## Mn5Ti4O18 in P-1
r²SCAN results
bulk modulus: 178 GPa

## InLuS2 in R-3m, rhombohedral
r²SCAN results
density: 5.98 g/cm³
energy above competing phases: 52 meV/atom
cohesive energy: 4.74 eV/atom

## LiCuO2 in C2/m
r2SCAN+U+rVV10 results
formation energy: -1.24 eV per atom

## PdLi2H4 in Cmce, orthorhombic
r²SCAN results
bulk modulus: 49 GPa

## InLaS2 in R-3m, rhombohedral
r2SCAN+rVV10 results
volume: 28.5 Å³ per atom

## SiTeSe in C2/m, monoclinic
an independent-particle absorption spectrum (r2SCAN+rVV10, shifted to HSE06's gap) results
calculated height of the onset of absorption above the band gap: 0.66 eV
birefringence at 589 nm: 0.670
refractive index at 589 nm: 2.82

## TcMo in P-3m1, trigonal
r2SCAN+rVV10 results
density: 10.80 g/cm³
energy above competing phases: 84 meV/atom
cohesive energy: 6.21 eV/atom
states at Fermi level: 1.01 per eV per atom

## Tb2OBr3 in C2/m, monoclinic, (20-1) slab
r2SCAN+rVV10 results
surface energy: 0.13 J/m²

## Sc13Os3Te8 in P-4n2
r2SCAN+rVV10, from the Fermi surface results
mean plasma frequency: 1.11 eV

## AlMn2B2 MAB phase, (151) slab
GGA-PBEsol results
work function: 4.66 eV

## ferruccite (NaBF4) in Cmcm
rev-vdW-DF2 results
calculated band gap: 7.93 eV

## Dy5AsSe5 in C2/m, monoclinic
r2SCAN+rVV10 results
remark: 4f moments left out
net magnetic moment: 0.00 μB per atom

## TiAl2Ca3Si3O13F2 in P-1, triclinic
HSE results
formation energy: -3.24 eV per atom

## Lu2GeO5 in Pnnm, orthorhombic
r2SCANh, of the electrons alone, at long wavelengths results
refractive index: 1.727
birefringence: 0.042

## ZrHfN in Cmmm, orthorhombic
r²SCAN results
net magnetic moment: 0.00 μB per atom

## GeSi in Pnma
HSE results
calculated band gap: 0.81 eV
lab value: Si0.5Ge0.5 (alloy, amorphous): optical gap = 1.45 eV (film, hydrogenated a-Si,Ge:H, about 50 at.% Ge, glow discharge, Tauc plot)

## Ir2B in P63/mmc, hexagonal
Eliashberg theory (on r2SCAN's linear response, with PBEsol's spin-orbit correction) results
coherence length without defects in r2SCAN, with any correction for spin-orbit coupling: 120 nm
product of λ and the phonons' mean square energy in r2SCAN, with any correction for spin-orbit coupling: 331 meV²
logarithmic mean energy of the phonons that couple in r2SCAN, with any correction for spin-orbit coupling: 13.0 meV

## ZrW2N4 in P-3m1
r²SCAN results
bulk modulus: 102 GPa

## LuS2 in P21/c, monoclinic
HSE results
calculated band gap: 1.19 eV

## ZnLaO in R-3m, rhombohedral
r²SCAN results
bulk modulus: 73 GPa

## Cd6TeO6F6 in R-3, rhombohedral
r²SCAN results
shear modulus: 40.6 GPa
Young's modulus: 109 GPa

## W7Ti in P4/mmm, tetragonal
r²SCAN results
volume: 15.8 Å³ per atom

## α-TiY2O5, temperature: 300
Boltzmann equation in r2SCAN results
mean lattice thermal conductivity at 300 K by the Boltzmann equation in r2SCAN: 7.73 W/(m K)
lattice thermal conductivity in r2SCAN at 300 K in the worst direction: 6.30 W/(m K)
ratio of the best direction's lattice thermal conductivity to the worst's at 300 K by the Boltzmann equation in r2SCAN: 1.67
mean width of the phonons, as a share of their frequency, at 300 K by the Boltzmann equation in r2SCAN: 1.96 %
share of the lattice thermal conductivity that is tunnelling between modes at 300 K by the Boltzmann equation in r2SCAN: 7.46 %

## HgCuLi4Ge2 in P-4m2, tetragonal
r2SCAN+rVV10 results
shear modulus: 41 GPa
Young's modulus: 100 GPa

## TaBeSi in P63/mmc
r²SCAN results
bulk modulus: 192 GPa

## TiHfO4 in P21, monoclinic
a switching path (energies and Berry phases in r2SCAN) results
ideal switching field: 13.2 MV/cm

## NbNOF6 in P42cm, tetragonal, (111) slab
r2SCAN+rVV10 results
remark: may be polar
surface energy: 0.26 J/m²

## AlLiSe2 in P-4m2, tetragonal
TASK results
calculated excess of the least direct gap over the band gap in TASK: 0.08 eV

## SeO2 in P63/m, hexagonal, (12-30) slab
r2SCAN+rVV10 results
remark: may be polar
surface energy: 0.39 J/m²

## Al2Ir3Mn in P-3m1, trigonal
r²SCAN results
net magnetic moment: 0.00 μB per atom

## Ca3Na5SbN in P4mm, tetragonal
r²SCAN results
calculated band gap: 0.00 eV

## In4CaBaAs2P2 in P-3m1, trigonal, start: r²SCAN, carriers: holes
G0W0 from r2SCAN, with spin-orbit coupling where it matters, averaged at 300 K, over all directions results
mean hole mass by G0W0: 0.17 mₑ